First-principles data

Within r2SCAN with semicore states, an O atom (bonded to 1 In and 3 Zn at 2.02 to 2.09 Å) in amorphous In-Zn mixed oxide with a molar In-to-Zn ratio of 1:5 (defect-free, quenched sample 5) (remark: such values missed their lab check; a learned potential made the glass) is found to have a quadrupole coupling C_Q of ¹⁷O of -2.94 MHz. Nb on W's site beside C on Se's site in free-standing monolayer 2H-WSe2 was studied in dielectric-dependent range-separated hybrid r2SCAN (remark: such values missed their lab check), where its transition level above valence band (+1/0) equals 0.18 eV, its transition level below conduction band (+1/0) equals 2.40 eV, its transition level relative to the vacuum level (+1/0) equals -5.59 eV, its transition level above valence band (0/-1) equals 0.98 eV, its transition level below conduction band (0/-1) equals 1.60 eV and its transition level relative to the vacuum level (0/-1) equals -4.79 eV. Within r2SCAN on HSE06 geometries, Nb on Hf's site next to S on O's site in monoclinic HfO2 (space group P21/c) (charge -1, spin 1, on the O site with 3 Hf at a mean 2.08 Å, about C1 symmetry, nucleus: Nb with 6 O at 2.16 to 2.25 Å and 1 S at 2.34 Å, part of the defect and with the most spin) is found to have a net spin on the atom (in its Voronoi cell) of 1.386 electrons. Within r2SCAN+rVV10, the reaction Si-Si + HBr → Si-Br + H-Si of one molecule with one Si-Si bond in Si40C44H60 model of a-SiC:H at 42 at% H (at one 2.39 Å bond picked as typical, with the attacked Si bonded to 1 H, 2 C and 1 Si, and the leaving Si to 2 C and 2 Si at angles of 95°, 115° and 130° to the bond, before the molecule comes) (remark: the glass is a bond-switching model) is found to have a Bader charge of the attacked Si of 2.00 e and a Bader charge of the leaving Si of 1.65 e.